DFT results

We ran DFT-HSE06 on an O_{i}-C_{N} pair in beta-silicon nitride (P63/m) (charge +2, spin 1/2, on the N site with 3 Si at a mean 1.73 Å, about C1 symmetry, nucleus: N with 1 C at 1.46 Å and 3 Si at 1.92 to 1.94 Å, 1.46 Å from the atom with the most spin) and found that its principal ¹⁴N hyperfine value (smallest in size) is 1.59 MHz, its principal ¹⁴N hyperfine value (middle in size) is -4.77 MHz, its principal ¹⁴N hyperfine value (largest in size) is -5.51 MHz and its core-polarization part of the isotropic ¹⁴N hyperfine coupling is -0.68 MHz.